r2SCAN predicts that Ag at the Rh(111)/β-Si₃N₄(0001) coincidence interface (one solute atom per 1.56 nm², matched at 25:3 surface cells, rotated by 30°, Si3N4 strained by 2% and 2%) (remark: not checked against measurements; an idealized interface, with no sites tried inside the Si3N4; the host has moments that may be an artifact; the fracture surfaces are metastable) has a free-surface segregation energy from a substitutional site in bulk Rh (negative if bound) (solute on the Rh fracture surface) of -1.04 eV.